Computed values

| crystal | symmetry | case | method | E_f [eV] |
|---|---|---|---|---|
| ordered AlSb0.75As0.25 | P-43m | As_Sb (q = 0) center, 32-atom host supercell, chemical potentials taken from the elemental phases | GGA-PBE | -0.54 |
| cubic perovskite potassium magnesium hydride | - | V_Mg (q = 0) center, 40-atom host supercell, chemical potentials taken from the elemental phases | MACE-MPA-0 (machine-learned potential) | 3.25 |